With vdW-DF2, we obtain for VZnPt7 in Imm2 (remark: doubtful: it includes the strain energy of another functional's geometry) an alloy formation enthalpy from the I4/mmm parent compounds VZn<sub>8</sub> and VPt<sub>8</sub> of -115.0 meV per atom.
With WC, we obtain for the (110) surface of Cs2SrZn2Se4 in C2/m (12.2 Å film) an E<sub>vac</sub> − E<sub>VBM</sub> of 4.59 eV.
With PBEsol, we obtain for the (110) facet of In2 Ni1 Pd1 in Fm-3m (4.5 Å film) a density of states within about 0.2 eV of the Fermi energy of 0.755 states/eV per atom.
Calculations on Ti3Pt in Pm-3n with r2SCAN yield a formation energy of -0.70 eV/atom.